Computed values

## ZnGa3ZrN5 (space group R3m), temperature: 300
Boltzmann equation in PET-MAD, on a structure that the potential relaxed and DFT didn't results
MLIP-BTE ⟨κ_lat⟩ at 300 K: 23.85 W m-1 K-1
lattice thermal conductivity (LTC) along the highest-LTC direction, MLFF-based BTE, 300 K: 27.62 W m-1 K-1
LTC in the most thermally resistive direction at 300 K from the phonon Boltzmann equation with MLIP force constants: 16.31 W m-1 K-1
κL anisotropy (max/min) at 300 K from the phonon BTE with an ML potential: 1.69
isotopically pure mean κL at 300 K (MLIP, BTE): 25.78 W m-1 K-1
average fractional linewidth Γ/ω at T = 300 K from the phonon BTE with an ML potential: 1.18 %

## orthorhombic ordered Ga0.2Al0.8P (space group No. 36), temperature: 300, grain: 20
r²SCAN+rVV10 results
κL along c at 300 K (r2SCAN-BTE): 44.64 W m-1 K-1

## CdAs2 (space group I4122), carriers: holes, per-atom: 0.1
r²SCAN results
superconducting critical temperature Tc at a hole concentration of 0.1 per atom in r2SCAN: 8.4 K
superconducting Tc from an anisotropic r2SCAN calculation at a hole concentration of 0.1 per atom: 8.7 K
r2SCAN electron-phonon coupling constant λ at a doping of 0.1 holes per atom: 1.21
logarithmic average phonon frequency ω_log at 0.1 holes per atom in r2SCAN: 7.8 meV

## trigonal O2ScSeY (space group No. 156), temperature: 300, mass of: Sc, mass: 88.9
Boltzmann equation in the hybrid HSE06, with Sc's mass set to 88.9 results
average κL at 300 K (HSE06 BTE, one element's mass modified): 6.22 W m-1 K-1
κL along the highest-κL direction with one element's mass modified (BTE, HSE06, 300 K): 6.22 W m-1 K-1
smallest principal value of the HSE06 BTE lattice thermal conductivity tensor at 300 K with the mass of one element artificially altered: 6.22 W m-1 K-1
κL,max/κL,min at 300 K (HSE06 phonon BTE, mass of one element altered): 1.00
mean lattice thermal conductivity κl at 300 K from HSE06 Boltzmann transport, with all elements monoisotopic and one assigned a different mass: 6.28 W m-1 K-1
mean frequency-normalised phonon broadening at 300 K from HSE06 Boltzmann transport with one element's atomic mass artificially changed: 2.86 %

## CsPtIrTe3 (space group C2/m)
r²SCAN results
bulk modulus B0: 44 GPa

## HfVO3 (space group R3c), temperature: 300, mass of: Hf, mass: 51.0
Boltzmann equation in r²SCAN+U, with Hf's mass set to 51 results
remark: without scattering by spins
κ_lat,b(300 K) from r²SCAN+U BTE calculations with the mass of one atomic species changed: 20.53 W m-1 K-1
lattice thermal conductivity along the c axis at 300 K (BTE, r2SCAN+U, one element's mass altered): 25.18 W m-1 K-1

## trigonal C6LaO (space group No. 164)
r²SCAN results
atomic volume: 11.1 Å3/atom

## Li6GeSbSe2 (space group I4/mmm)
vdW-DF3-opt2 results
ΔHf: -0.86 eV per atom